Computed values

* V₂W (space group Fd-3m): PBEsol K0 251 GPa
* PdScY (space group Pnma): PBEsol K0 80 GPa
* C₂HfIn₂V₃ (space group P3m1): PET-MAD-S 1.6 (machine-learned potential) K0 131 GPa
* YZr3Al8 (space group P3m1): PBEsol K0 109 GPa
* CrSeBr (space group P3m1): rVV10 K0 33 GPa
* Mo₅W₄Zr (space group P4/mmm): PET-MAD-S 1.6 (machine-learned potential) K0 194 GPa
* ordered Sr₀.₂₅Ca₀.₇₅Mg (space group P4/mmm): PBEsol K0 25 GPa
* O₄TiV (space group Pca2₁): MACE-MPA-0 (machine-learned potential) K0 164 GPa
* HfI₂Se₂ (space group P-1): PET-OMat-S+D3(BJ) (machine-learned potential) K0 20 GPa
* TiNi8 (space group I4/mmm): EAM (force field) K0 168 GPa
* chalcopyrite magnesium silicon arsenide: PBEsol K0 63 GPa
* strontium orthovanadate (Sr₃V₂O₈) (space group R-3m): PBEsol K0 90 GPa